Q: What does ωB97X-D3(BJ) give for the gas-phase ligand-exchange reaction MoO2F2 + Al(CH3)3 → MoO2(CH3)F + Al(CH3)2F?
A: The Mo-C distance (new bond, first product) is 2.09 angstrom, the Mayer bond index for the Mo-C bond formed in the first product is 1.06, the Hirshfeld charge of Mo in the first product is 0.99 e, the r_Al–F (new bond in product 2) is 1.67 angstrom, the Mayer bond order of the new Al-F bond in the second product is 1.06 and the Hirshfeld charge of the aluminum atom in the second product is 0.65 e.

Task: estimate the ωB97X-D3(BJ) result for gaseous MoPhF5⁻ (doublet, anion of: pentafluoro(phenyl)molybdenum).
Answer: Mo–C distance (center to ligand) 2.161 angstrom, shortest Mo–F bond length (central atom to ligand) 1.844 angstrom, longest Mo–F distance from the central atom to a ligand 1.941 angstrom, smallest angle between Mo–C and Mo–F bonds at the same Mo atom 83 deg, maximum C–Mo–F valence angle 170 deg and F-Mo-F bond angle (min.) 87 deg

Q: What does ωB97X-D3(BJ) give for gaseous Mo(CO)(NO)⁻ (singlet, anion of: carbonyl(nitrosyl)molybdenum)?
A: The Mo-C internuclear distance is 1.898 angstrom, the Mo-N internuclear distance is 1.734 angstrom and the angle C-Mo-N is 87 deg.

Task: estimate the ωB97X-D3(BJ) result for the product complex of the gas-phase protolysis MoH2Cp2 + N2H4 → MoH2(NH2NH)Cp + CpH (in the singlet electronic state).
Answer: length of the Mo–C bond that is cleaved in the reaction 2.30 angstrom, MBO(Mo–C) for the bond broken during the reaction 1.28, length of the H–N bond that is cleaved in the reaction 2.57 angstrom, MBO(H–N) for the bond broken during the reaction 0.00, separation of the molybdenum and nitrogen atoms between which the reaction forms a bond 2.07 angstrom and Mayer bond order of the Mo–N bond formed in the reaction 1.42

Task: estimate the ωB97X-D3(BJ) result for the gas-phase reaction MoH2Cp2 + Si(OH)(NH2)3 → MoH2(OSi(NH2)3)Cp + CpH (second reactant: a molecular model of a silanol on nitride; surface modeled: silicon nitride).
Answer: reacting Mo-C bond length in reactant 1 2.22 angstrom, Mayer bond order of the reacting Mo-C bond in the first reactant 2.41, Hirshfeld charge of Mo in the first reactant 0.35 e, length of the hydrogen–oxygen bond that reacts in the second reactant 0.96 angstrom and Mayer's bond order for the reacting hydrogen-oxygen bond in the second-listed reactant 0.94

Task: estimate the ωB97X-D3(BJ) result for the gas-phase reaction MoF6 + Si(CH3)(OSiH3)3 → Mo(CH3)F5 + SiF(OSiH3)3 (second reactant: a molecular model of a methyl; surface modeled: a low-k organosilicate).
Answer: Mo-C distance (new bond, first product) 2.11 angstrom, Mayer bond index for the Mo-C bond formed in the first product 1.10, Hirshfeld charge of Mo in the first product 1.07 e, r_Si–F (new bond in product 2) 1.58 angstrom, Mayer bond order of the new Si-F bond in the second product 1.22 and Hirshfeld charge q(Si) at the reaction site of product 2 0.63 e

Q: What does ωB97X-D3(BJ) give for gaseous Mo(CO)2(PH3) (name: dicarbonyl(phosphine)molybdenum)?
A: The Mo–C distance (center to ligand) is 1.888 angstrom, the Mo-P internuclear distance is 2.295 angstrom, the C–Mo–C angle is 86 deg and the angle C-Mo-P is 86 deg.